| formula | space group | theory | result |
|---|---|---|---|
| U2BeSi4B3 | Pmm2 | DFT-r2SCAN | maximum local magnetic moment 1.56 Bohr magnetons; saturation magnetisation μ_0M_s 0.00 T; abs(P(E_F)) 0.0 %; energy change from FM to the most stable non-FM ordering -51 meV per magnetic atom |
| GdW₂BeB₅ | P6₃/mmc | DFT-r2SCAN | volume per atom 9.9 Å3/atom |